DFT results

AgTl2AsSe4 (space group P1), Pb substituting for Ag, 1 in 4
functional: r2SCAN
ΔE_sub: -0.02 eV

Pd-Cu-Bi compound Pd6CuBi (space group P4/mmm), Pb replacing Bi, site fraction 1/4
functional: PBEsol
ΔE_sub: 0.11 eV

Ga3P2As (space group P3m1), Al replacing Ga (site 2 of 6), site fraction 1/24
functional: PBEsol+D3(BJ)
remark: doubtful: it includes the strain energy of another functional's geometry
ΔE_sub: -0.26 eV

Zr-Pd-Cu compound ZrPd2Cu (space group Pmmn), Ti replacing Zr, site fraction 1/8
functional: PBEsol
ΔE_sub: 0.47 eV

Ge3Bi2Te6 (space group Cm), Se replacing Te (site 4 of 6), site fraction 1/18
functional: r²SCAN+rVV10
ΔE_sub: -0.34 eV

CaZnPtGe2 (space group I-4m2), Ti substituting for Ca, 1 in 5
functional: r2SCAN
ΔE_sub: 2.17 eV

magnesium cadmium zinc sulfide Mg3CdZn2S6 (space group Cm), Al replacing Mg (site 1 of 3), site fraction 1/9
functional: HSE06
remark: doubtful: it includes the strain energy of another functional's geometry
ΔE_sub: 2.46 eV

calcium scandium copper selenide CaScCuSe3 (space group Cmcm), Pt replacing Cu, site fraction 1/6
functional: SevenNet-0 (machine-learned potential)
ΔE_sub: 0.19 eV

ordered Hg0.5Zn0.5Te (space group P6_3mc), Al replacing Zn, site fraction 1/8
functional: PBEsol
remark: doubtful
ΔE_sub: 0.62 eV

Ti-Pd compound TiPd2 (space group I4/mmm), Au replacing Pd, site fraction 1/18
functional: PET-OMat-S (machine-learned potential)
ΔE_sub: 0.05 eV

2H-SnS2 (space group P-3m1), Bi substituting for Sn, 1 in 9
functional: LDA
remark: doubtful: it includes the strain energy of another functional's geometry
ΔE_sub: 1.34 eV

V2AlC MAX phase (space group P63/mmc), Ti substituting for V, 1 in 16
functional: OFR2
remark: doubtful: it includes the strain energy of another functional's geometry
ΔE_sub: -0.38 eV

wollastonite-type calcium metagermanate, Au replacing Ge (site 2 of 3), site fraction 1/6
functional: r2SCAN
remark: doubtful: two programs disagree under PBEsol
ΔE_sub: 7.46 eV

IrCoCu2Al6 (space group P3m1), Pt substituting for Ir, 1 in 4
functional: SOGGA
remark: doubtful: it includes the strain energy of another functional's geometry
ΔE_sub: -0.39 eV

kotulskite (palladium monotelluride) (space group P6_3/mmc), Ru replacing Pd, site fraction 1/16
functional: MS-PBEl
remark: doubtful: it includes the strain energy of another functional's geometry
ΔE_sub: 0.84 eV

Zn7S4Se3 (space group R3), P replacing Se, site fraction 1/6
functional: PET-OMat-S+D3(BJ) (machine-learned potential)
ΔE_sub: 1.68 eV

kusachiite (copper bismuth oxide), Pt replacing Cu, site fraction 1/4
functional: HSE06
remark: not the ground state; doubtful: it includes the strain energy of another functional's geometry
ΔE_sub: 0.34 eV

Ag-Cu compound Ag3Cu2 (space group R-3m), Zn replacing Cu (next to 3 Ag and 9 Cu), site fraction 1/16
functional: r²SCAN+rVV10
remark: doubtful: it includes the strain energy of another functional's geometry
ΔE_sub: -0.40 eV

Au3SnSb2 (space group I4/mmm), Mg substituting for Sn, 1 in 5
functional: r2SCAN
ΔE_sub: -0.58 eV

Zr-Ir-Ga compound Zr3IrGa5 (space group P31m), Al replacing Ga (12-fold site), site fraction 1/15
functional: rev-vdW-DF2
remark: doubtful: it includes the strain energy of another functional's geometry
ΔE_sub: -0.35 eV

c-zirconium(IV) nitride, In replacing Zr, site fraction 1/12
functional: HSE06
remark: doubtful: it includes the strain energy of another functional's geometry
ΔE_sub: 6.78 eV

Cu2ZnSiSe4 (space group Pmn21), In substituting for Zn, 1 in 4
functional: PET-OMat-S (machine-learned potential)
ΔE_sub: 0.90 eV

SnGeSi10 (space group Pmm2), Pb replacing Si (site 8 of 10), site fraction 1/20
functional: HSE06
remark: doubtful: it includes the strain energy of another functional's geometry
ΔE_sub: 1.20 eV

Rb2SiS3 (space group C2/m), Sr replacing Rb (5-fold site), site fraction 1/12
functional: PET-OMat-S (machine-learned potential)
ΔE_sub: -0.66 eV